Formula; Symmetry; System; Method; Remark; Result
elemental rhodium (Rh); Fm-3m, #225; (111) cleavage through a layer of substitutional Ge on Rh sites, 4.0 Ge atoms/nm² (1 per 4 primitive surface cells), charge-neutral supercell, cleaved between atomic layers 2.19 Å apart, Ge on the relaxed cleavage surface; r2SCAN meta-GGA; -; work function φ (of the face with Ge) 4.93 eV
H2 adsorbed on (CH3)3CN-precovered Mo(110) with 2.9 (CH3)3CN per nm²; -; slab area 1.75 × 10⁻¹⁴ cm² per cell; r2SCAN+rVV10//rev-vdW-DF2; "the same calculation in rev-vdW-DF2 missed its lab check on clean surfaces; an adsorbed state may be short-lived; it may split as it lands"; adsorption energy ΔE_ads (exothermic negative) -0.48 eV
La/P co-doped tetragonal Hf0.5Zr0.5O2 (P42/nmc) with 6.25% La and 6.25% P on the cation sites; -; unstressed, disorder represented by a single Hf14Zr14La2P2O64 quasirandom cell; HSE06 hybrid DFT; "not checked against measurements; the tetragonal cell is distorted, and is tetragonal only on average; the cell is held, and may deform if free"; average high-frequency dielectric constant ε∞ 4.42
the gas-phase reaction ZnMe(NHiPr) → ZnMe(NH2) + propene; -; -; transition-state theory on ωB97M-V//PBE0-D3(BJ); not checked against measurements; "base-10 logarithm of the high-pressure limiting rate constant (in s⁻¹) at 200 °C -16.9; base-10 logarithm of the high-pressure limiting rate constant (in s⁻¹) at 300 °C -11.7; base-10 logarithm of the high-pressure limiting rate constant (in s⁻¹) at 400 °C -8.1"